DFT results

Formula; Symmetry; System; Theory; Remark; Transverse orbital magnetoresistance Δρ/ρ (averaged over three axes, with field times mean free path at 100 T nm) [%]; Transverse orbital magnetoresistance Δρ/ρ (averaged over three axes, with field times mean free path at 1000 T nm) [%]; Longitudinal orbital magnetoresistance Δρ/ρ (averaged over three axes, with field times mean free path at 100 T nm) [%]; Longitudinal orbital magnetoresistance Δρ/ρ (averaged over three axes, with field times mean free path at 1000 T nm) [%]
hexagonal Nb3S6Sn; P63/mcm; r2SCAN structure; r2SCAN + Boltzmann transport with a constant mean free path; not checked against measurements; 2.1; 54; 0.24; 1.3